DFT results

At the PBEsol on r²SCAN geometries level, C on O's site (0.4 Å outside the electrode's outer plane; nearest its centre are C at 0.0 Å, Ti at 2.1 Å and Al at 2.1 Å) in a stack of amorphous HfO2 between Ti3AlC(001) electrodes (remark: atoms' shifts narrowly missed their lab check; one small model of the interface; includes a wider rearrangement of the stack; atoms move off their sites; the stack's own moments are left out) shows an initial-state Ti 2p binding-energy shift caused by the defect (one atom 2.1 Å from the defect's centre, the lower in value of 2 sorts there) of -0.05 eV, an initial-state Ti 2p binding-energy shift caused by the defect (one atom 2.1 Å from the defect's centre, the higher in value of 2 sorts there) of 0.04 eV, an initial-state Al 2p binding-energy shift caused by the defect (one atom 2.1 Å from the defect's centre) of -0.42 eV, an initial-state Al 2p binding-energy shift caused by the defect (one atom 2.2 Å from the defect's centre) of -0.01 eV, an initial-state Ti 2p binding-energy shift caused by the defect (one atom 2.2 Å from the defect's centre) of -0.02 eV and an initial-state Hf 4f binding-energy shift caused by the defect (one atom 2.3 Å from the defect's centre) of -0.02 eV.
According to PBEsol on r²SCAN geometries, H on O's site (1.9 Å into the orthorhombic Hf0.5Zr0.5O2 from the electrode's outer plane that the polarization points towards; nearest its centre are H at 0.0 Å, Hf at 2.0 Å and Ti at 2.0 Å) in a stack of orthorhombic Hf0.5Zr0.5O2 between TiN(111) electrodes with 5.6 more O per nm² (remark: atoms' shifts narrowly missed their lab check; one small model of the interface; the oxide has a head-to-head domain wall) has an initial-state Ti 2p binding-energy shift caused by the defect (one atom 3.2 Å from the defect's centre) of 0.05 eV, an initial-state Ti 2p binding-energy shift caused by the defect (one atom 3.3 Å from the defect's centre) of -0.29 eV, an initial-state Zr 3d binding-energy shift caused by the defect (one atom 3.6 Å from the defect's centre) of -0.07 eV and an initial-state N 1s binding-energy shift caused by the defect (one atom 3.6 Å from the defect's centre) of -0.09 eV.
At the PBEsol on r²SCAN geometries level, O on N's site (4.2 Å into the electrode from the electrode's outer plane; nearest its centre are O at 0.0 Å, Ti at 2.2 Å and Ti at 2.2 Å) in a stack of TiN(001)/a-SiO<sub>2</sub>/TiN(001) (+1.7 O/nm²) (remark: atoms' shifts narrowly missed their lab check; one small model of the interface) shows an initial-state Ti 2p binding-energy shift caused by the defect (mean over 4 atoms 2.2 Å from the defect's centre, the lower in value of 2 sorts there) of 0.07 eV, an initial-state Ti 2p binding-energy shift caused by the defect (one atom 2.2 Å from the defect's centre, the higher in value of 2 sorts there) of 0.13 eV, an initial-state Ti 2p binding-energy shift caused by the defect (one atom 2.3 Å from the defect's centre) of -0.04 eV and an initial-state N 1s binding-energy shift caused by the defect (mean over 10 atoms 3.0 Å from the defect's centre) of 0.04 eV.